trigonal CaInP (P3m1, No. 156) by PBEsol -> me* 0.30 mₑ
triclinic HfZr3O8 (P1, No. 1) by LDA (remark: doubtful: it includes the strain energy of another functional's geometry) -> heat of formation -3.92 eV per atom
Al5P4Sb (I-4) by TPSS (remark: doubtful) -> me* 0.32 mₑ
NiAs-type TiAs (P63/mmc) by LAK -> calculated band gap Eg 0.00 eV
trigonal ReNb2S2Se4 (P3m1, No. 156) by r2SCAN -> calculated band gap Eg 0.00 eV
cubic Ca6SnPbNF (F-43m, No. 216) by PBEsol (remark: doubtful: the gap is so narrow that the bands may be crossed or inverted) -> calculated band gap Eg 0.08 eV
Ti3Ge (Cmcm) by mBEEF -> heat of formation -0.44 eV per atom
LaInF6 (Fm-3m) by r2SCAN -> atomic volume 21.4 Å³/atom